With HSE06-D3(BJ)//r²SCAN+rVV10, we obtain for the etch step (*N)2SiF2 + HF(g) + MeOH(g) → (*N)SiF3 + *NH + CH3OH(g) (HF breaking the Si-N back bond, with MeOH as the proton's relay; once the site has reacted with 1 HF; the site also has a dative bond to *NH2) on (0001) surface of β-Si3N4 terminated by NH2 (6.0 nm⁻²) and NH (6.0 nm⁻²) (cell area 1.50 nm²) (remark: the product has a lower form) a calculated gap of the thin slab with its surface states (after the step, with any gaseous product gone) of 4.42 eV, a highest occupied level of the slab (after the step, with any gaseous product gone, relative to vacuum) of -5.13 eV and a lowest unoccupied level of the slab (after the step, with any gaseous product gone, relative to vacuum) of -0.72 eV.